1. HfFeIrGa (F-43m): HSE06 calculated VBM–CBM gap 1.12 eV
2. TaMoC₂ (No. 187), (1,1) superlattice: PBEsol D(E) averaged from about 0.4 eV below to about 0.4 eV above EF 0.510 states/eV per atom